Ge (germanium) (Fd-3m), fully relaxed (111)[-1-12] shear deformation; DFT-r2SCAN (remark: past the first instability in r2SCAN); ΔV/V_0 at shear strain γ = 24.5% 0.6 %; ΔV/V_0 at shear strain γ = 26.2% 0.6 %; ΔV/V_0 at shear strain γ = 28% 0.6 %
dissociation of RhCl⁻ into Rh and Cl⁻ in the gas phase; ωB97M-V//ωB97X-D3(BJ) (remark: not checked against measurements; spin-contaminated; a ground state's spin is unsure; an atom's spin-orbit lowering may be too small); ΔE of dissociation at 0 K 1.66 eV
theta-aluminum(III) oxide, Ga–vacancy defect pair (Ga_Al–V_Al), minimum-energy geometry along the jump path; DFT-r2SCAN (remark: a rival form or path lies close; not checked against measurements); Ω_rel for q = -3 with E_F at the valence-band maximum 4.6 Å³; relaxation volume in charge state -3 with the Fermi level at the conduction band minimum -17.0 Å³
clean Rh(111) surface, C atom (bonded to 3 H and C) of intact adsorbed EtOH, θ = 1.01 nm⁻²; r2SCAN+rVV10; shortest C–H bond length 1.09 Å; longest C–H bond length 1.10 Å; C–C bond length 1.50 Å; z coordinate relative to the highest non-hydrogen atom of the slab without adsorbate 3.3 Å
TaP (tantalum monophosphide) (I41md), freestanding [100]-oriented nanowire, 1.2 nm in diameter,, 24 atoms/cell, cell formula Ta12P12, competing magnetic solution, m_max = 0.12 μ_B, Σm_i = 0.07 μ_B; PBEsol on rescaled r2SCAN geometries (remark: functionals differ widely on its moments); total energy per 24-atom cell referenced to the spin configuration whose moments reach 0.17 μB and add up to 0.09 μB 0.025 eV
Si-H-terminated α-cristobalite SiO2(101) (4.9 groups/nm²), reaction Si-H* + SiMe3(NMe2) → Si-SiMe3* + HNMe2 (SiMe3(NMe2) = (dimethylamino)trimethylsilane), simulation cell cross-section 1.63 nm²; HSE06-D3(BJ)//r2SCAN+rVV10 (remark: r2SCAN+rVV10 missed its lab check on barriers); E_TS − E_IS, with the adsorbed state as initial state (IS) 1.88 eV; ΔE‡ relative to the separated reactants 1.35 eV
gas-phase reaction InCl2(NEtMe) → InCl(NEtMe) + Cl; CCSD(T)//PBE0-D3(BJ) (remark: not checked against measurements); BDE at 298 K 356.7 kJ mol⁻¹
wz-Ga0.75Sc0.25N containing compensating V_cation (2.08% of cation sites) and V_N (2.08% of N sites), σ = 0, Ga35Sc12N47 SQS (one configuration), homogeneous P reversal, wurtzite → h-BN-like → inverted wurtzite; DFT-PBEsol (remark: the same calculation in r2SCAN+rVV10 missed its lab check; real films switch at far lower fields); intrinsic coercive field from the maximum slope of the switching path, forward 25.2 MV/cm; intrinsic coercive field from the maximum slope of the switching path, backward 22.8 MV/cm
the gas-phase reaction Si(iPr)4 → SiH(iPr)3 + propene; transition-state theory on CCSD(T)//PBE0-D3(BJ) (remark: not checked against measurements); log10(k∞/s⁻¹) at 200 °C -27.1; log10(k∞/s⁻¹) at 300 °C -20.0; log10(k∞/s⁻¹) at 400 °C -14.9
gas-phase reaction InEt2 → InEt + Et; PBE0-D3(BJ) (remark: not checked against measurements); BDE at 298 K 93.9 kJ mol⁻¹; reaction entropy change at 298 K, 1 bar 165 J/(mol K)
cubic diindium trioxide, substitutional Cl on the O site (Cl_O), defect charge +1, carrier-phonon scattering not included; PBEsol (partly with r2SCAN force constants) + T-matrix and Boltzmann transport (remark: the same calculation in r2SCAN missed its lab check on dopants that give free carriers; the defect's scattering is probably a little low); defect density threshold for 10% suppression of κ_ph at T = 300 K 9.5e+19 cm^-3
Ga dangling bond (backed by two As and one O) with added H near the interface of Al2O3 on Ga-terminated GaAs(001), 0.5 Å from interface 2 on the GaAs side, bottom cation-terminated GaAs(001) surface in contact with Al2O3; DFT-HSE06 (remark: one site in one model; shallow levels aren't counted; a lower structure may be missing); stable charge state for E_F from E_V to E_C in GaAs 0.00 e